DFT results

rSCAN run on BKO₂ in I4̄2d (remark: doubtful: it includes the strain energy of another functional's geometry) finished: formation energy = -2.29 eV per atom; vs measured: BKO2 (R-3c): formation enthalpy -981.6 kJ/mol (298.15 K)
DFT (LDA) run on Cu₄Sn₂Ti₃ in P6̄2m finished: formation energy = -0.16 eV per atom
WC run on In3BP4 in Pmm2 (remark: doubtful: it includes the strain energy of another functional's geometry) finished: formation energy = -0.08 eV per atom
PET-OMat-S (machine-learned potential) run on BSiTa₂ in P6₃/mmc finished: formation energy = -0.54 eV per atom
SOGGA run on TaW3 in P4/mmm finished: formation energy = -0.09 eV per atom
MACE-MPA-0 (machine-learned potential) run on Ga₂InNi₃Ti₃ in Amm2 finished: formation energy = -0.45 eV per atom
DFT (LDA) run on Cd₄Mg₂SSe₄Te in C2/m (remark: doubtful: it includes the strain energy of another functional's geometry) finished: formation energy = -0.68 eV per atom
WC run on Ti3VAl2C2 in P3m1 (remark: doubtful: it includes the strain energy of another functional's geometry) finished: formation energy = -0.74 eV per atom